Crystal	Case	Theory	Average Pt–NH3 bond length [Å]	d<sub>avg</sub>(Pt–OH) [Å]	Average Pt–O<sub>w</sub> bond distance [Å]	Number of hydrogen bonds accepted from the solute by outer-shell water molecules	Number of solute–outer water hydrogen bonds with the solute as acceptor
[Pt(NH<sub>3</sub>)(OH)(H<sub>2</sub>O)<sub>2</sub>]+ (solvent: water)	singlet square-planar complex	B3LYP-D4/C-PCM with 12 explicit outer waters	2.036	2.009	2.075	6	2